1. PbIrPAs [P3m1]: DFT (PBEsol) enthalpy of formation 0.1 eV per atom